First-principles data

formula & space group & theory & remark & m$_e$* [m_e] \\
\hline
GeMg$_2$P$_4$Sn & I$\bar{4}$ & r2SCAN+rVV10 & doubtful & 0.40 \\